First-principles data

Compound  System  Theory  Remark  E_vac − E_VBM [eV]
ordered W₀.₅Mo₀.₅S₂  2D slab, in-plane strain: -1.5%, biaxial  TPSS  -  5.81
BiS₄SbSn  2D slab  HSE06@PBE  doubtful  6.08
Sb₂SeTe₂  2D slab  MS2  doubtful  4.98
copper(I) tetrathiomolybdate (Cu₂MoS₄)  2D slab  PBEsol  -  5.72
GaTe  sheet, +1% uniaxial strain in its plane, at right angles to a shortest lattice vector  PBEsol  -  5.34
molybdenum disulfide (MoS₂)  2D slab, in-plane strain: +2.4%, biaxial  PBE  -  5.79
ordered WSe₁.₅Te₀.₅  2D slab, in-plane strain: +2%, biaxial  r2SCAN+rVV10  doubtful  5.50
zinc chloride (ZnCl₂)  2D slab, in-plane strain: +1%, biaxial  revPBE+D3(BJ)  -  7.78